Calculated properties

According to WC, trigonal Mg2ZnS3 in P-3m1 (remark: doubtful: it includes the strain energy of another functional's geometry) has a formation energy per atom of -1.19 eV per atom.

At the DFT-PBEsol level, beta1-Cu3Al in Fm-3m (+2% uniaxial strain along [001], other dimensions held) (remark: without LO-TO splitting) shows a top zone-centre optical mode of 288 cm⁻¹.

At the DFT-PBEsol level, hexagonal NaICl2 in P6_3/mmc shows a directionally averaged hole effective mass (harmonic mean) of 1.238 m₀, a C11 of 16.27 GPa, a C12 of 7.84 GPa, a C13 of 13.89 GPa and a C33 of 56.51 GPa.

According to DFT-PBEsol, rhombohedral AuInGe2O6 in R3 has a mean atomic volume of 10.8 Å^3/atom.

According to DFT-PBEsol, trigonal GeSi10C in P3m1 (+1.5% biaxial strain in the (11-20) plane) has a strain-induced change in total energy of 5.090 meV atom⁻¹ and a ⟨σ∥⟩ (tension positive) of 2.974 GPa.

At the PET-OMat-S (machine-learned potential) level, rhombohedral Sc2Au2C in R-3m shows a mean atomic volume of 17.4 Å^3/atom.

According to PET-MAD-S 1.6 (machine-learned potential), monoclinic Ba2LaNbO6 in C2/m (+2% uniaxial strain along [100], other dimensions held) has a strain-induced change in total energy of 3.926 meV atom⁻¹ and a uniaxial tensile stress (negative in compression) of 3.808 GPa.

According to DFT-r2SCAN, rhombohedral Mg2PtGaO6 in R3 has a mean atomic volume of 10.2 Å^3/atom.

At the DFT-HSE06 level, orthorhombic Pt5Ag3 in Cmmm (remark: without LO-TO splitting) shows a top zone-centre optical mode of 200 cm⁻¹.

At the DFT-PBEsol level, La2LiCuZn4 in Amm2 shows a formation energy per atom of -0.23 eV per atom.

According to DFT-PBEsol, monoclinic Rb2CaThO4 in P2/m has a formation energy per atom of -2.67 eV per atom.

According to DFT-HSE06, trigonal Hf2O in P-3m1 has a theoretical bandgap of 0.00 eV.